{"compound": "SbPO4", "space_group": "Cmcm, no. 63", "method": "MACE-MPA-0 (machine-learned potential)", "formation energy from the elements [eV atom⁻¹]": -2.03}
{"compound": "Co2GeS4", "space_group": "I-42m, no. 121", "method": "r2SCAN meta-GGA", "formation energy from the elements [eV atom⁻¹]": -0.50}
{"compound": "La2AlSi", "space_group": "Pmc21, no. 26", "method": "r²SCAN+SOC", "formation energy from the elements [eV atom⁻¹]": -0.65}
{"compound": "NiIr3Co4", "space_group": "C222, no. 21", "method": "RPA@PBEsol", "remark": "doubtful: it includes the strain energy of another functional's geometry", "formation energy from the elements [eV atom⁻¹]": 0.02}
{"compound": "LaTi2In3", "space_group": "P4/mmm", "method": "HSE06 hybrid DFT", "remark": "doubtful: it includes the strain energy of another functional's geometry", "formation energy from the elements [eV atom⁻¹]": -0.27}
{"compound": "Sn7STe6", "space_group": "R-3m", "method": "DFT (PBEsol)", "formation energy from the elements [eV atom⁻¹]": -0.31}
{"compound": "Hf2CuNi", "space_group": "Amm2, no. 38", "method": "r²SCAN+rVV10", "formation energy from the elements [eV atom⁻¹]": -0.30}
{"compound": "TaZnNi", "space_group": "P63/mmc", "method": "DFT (PBEsol)", "formation energy from the elements [eV atom⁻¹]": -0.17}
{"compound": "SrTaF7", "space_group": "P21/m, no. 11", "method": "r²SCAN+D3(BJ)-ATM", "formation energy from the elements [eV atom⁻¹]": -3.84}
{"compound": "LiScIrAs", "space_group": "F-43m, no. 216", "method": "MACE-MPA-0 (machine-learned potential)", "formation energy from the elements [eV atom⁻¹]": -0.71}
{"compound": "CuGe2As3", "space_group": "Imm2", "method": "r2SCAN meta-GGA", "formation energy from the elements [eV atom⁻¹]": -0.07}
{"compound": "Sr2CdI6", "space_group": "P-31m, no. 162", "method": "DFT-LDA", "formation energy from the elements [eV atom⁻¹]": -1.64}